Compound & Space group & Case & Functional & Remark & Result \\
\hline
YNi$_{6}$Ge$_{6}$ & P6/mmm, hexagonal & - & DFT-HSE06 & - & DOS near E$_{F}$ (about ±0.4 eV) 0.326 states/eV per atom \\
RhZnSb & F$\bar{4}$3m, cubic & Sb-site Bi, substituted fraction x = 1/8 & DFT (LDA) & - & DOS near E$_{F}$ (about ±0.4 eV) 0.561 states/eV per atom \\
Sr$_{3}$MgY$_{3}$S$_{8}$ & R$\bar{3}$m, rhombohedral & neutral Sr monovacancy, periodic cell with 30 atoms & DFT-r2SCAN & - & DOS near E$_{F}$ (about ±0.4 eV) 0.000 states/eV per atom \\
Sn4S3Se2Te3 & P3m1 & neutral S vacancy (site 1 of 3), 36-atom cell & HSE12 & - & DOS near E$_{F}$ (about ±0.4 eV) 0.110 states/eV per atom \\
Ca$_{3}$La$_{2}$ & R$\bar{3}$m, rhombohedral & neutral Ca self-interstitial, periodic cell with 35 atoms & DFT (LDA) & - & DOS near E$_{F}$ (about ±0.4 eV) 1.455 states/eV per atom \\
TaW$_{3}$ & P4/mmm, tetragonal & W-site Nb (next to 8 W), substituted fraction x = 1/24 & DFT-HSE06 & - & DOS near E$_{F}$ (about ±0.4 eV) 0.347 states/eV per atom \\
La$_{3}$MoW$_{2}$N$_{6}$ & C2/m, monoclinic & - & DFT-PBEsol & doubtful: it relaxed to a cell whose proportions differ from the given one's by over 8% & DOS near E$_{F}$ (about ±0.4 eV) 0.335 states/eV per atom; Hill-averaged shear modulus G$_{H}$ 126.2 GPa; polycrystalline Young's modulus (Hill) 312.9 GPa; maximum zone-centre vibrational frequency of the computational cell 773.0 cm-1; mixing energy relative to LaMoN$_{2}$ and LaWN$_{2}$ in the P4/mmm structure -3.142 meV/atom; Poisson's ratio (Hill) 0.240 \\
TiNiC & P$\bar{6}$2m, hexagonal & - & r2SCAN+rVV10 & - & DOS near E$_{F}$ (about ±0.4 eV) 0.476 states/eV per atom \\
Fe$_{8}$Al & I4/mmm, tetragonal & Fe-site Co (next to 1 Al and 13 Fe), substituted fraction x = 1/24 & r2SCAN+rVV10 & - & DOS near E$_{F}$ (about ±0.4 eV) 0.678 states/eV per atom; spin polarization ratio near the Fermi energy -48.18 %; M$_{tot}$ per cell 60.2 μB; max. atomic spin moment m$_{s}$ 2.775 μB \\
Ba2Zn2GeSn & P-6m2 & Ga substituting for Sn, 1 in 4 & DFT-HSE06 & doubtful: the average over energy may be far from the value at the Fermi level itself, and can even change the other way & DOS near E$_{F}$ (about ±0.4 eV) 0.231 states/eV per atom \\
LaY2In & I-4m2 & neutral La vacancy, 36-atom cell & DFT-HSE06 & - & DOS near E$_{F}$ (about ±0.4 eV) 0.952 states/eV per atom \\
Pt$_{5}$InBi & P4/mmm, tetragonal & - & DFT-PBEsol & - & DOS near E$_{F}$ (about ±0.4 eV) 0.401 states/eV per atom \\